crystal & symmetry & theory & result \\
\hline
Ni-Au-Ga compound NiAuGa₄ & P4/mmm & DFT-r2SCAN & compression modulus 108 GPa \\
Zn-In-Bi compound ZnIn₂Bi & P4/mmm & r²SCAN+rVV10 & interband ε_2 at 3 eV 7.0; interband ε_2 at 5 eV 1.3 \\